Computed values

compound, space group, system, functional, remark, result
Sr3Ga2Se6, I4/mmm, -, DFT-r2SCAN, -, density 4.783 g/cm³; mean distance to the nearest neighbour 2.647 Å; lattice constant a 4.901 Å; lattice constant c 25.33 Å; mean distance from the Se site to its first shell of neighbours 2.520 Å
MnTa4, I4/m, -, DFT-PBEsol, without LO-TO splitting, highest zone-center phonon 229 cm-1
SnSi4C5, Cm, -, PET-OMat-S (machine-learned potential), -, formation energy 0.0 eV/atom
Zn7HgSe7Te, P3m1, -2% uniaxial strain along [0001], DFT-PBEsol, -, electron effective mass 0.07 m_e